Calculated properties

transition-state theory on rev-vdW-DF2//r2SCAN+rVV10 (no better than guessing on published processes) predicts that the initial uptake of bis(ethylcyclopentadienyl)ruthenium after the inhibitor butanethiol (100 Pa; a full layer wherever it stays) on bare Cu(111) versus methylated amorphous SiO<sub>2</sub> (a model of SiOCH), with 2.8 Si-CH<sub>3</sub> and 1.4 OH per nm² (precursor pressure at the surface 10 Pa) (remark: this method missed its lab check on sticking probabilities; first steps on ideal surfaces, not a film's selectivity; one patch of a glass that a learned potential made; the limits are for a further step that takes 1 s or no time; the slab may have a lower form; this approach missed its lab check on selectivity; uptake on Cu(111) is rough; uptake on SiOCH may be too high) has a lower limit of log10 of the uptake rate on Cu(111) over that on SiOCH (150 °C) of -19.6 and a upper limit of log10 of the uptake rate on Cu(111) over that on SiOCH (150 °C) of -16.7.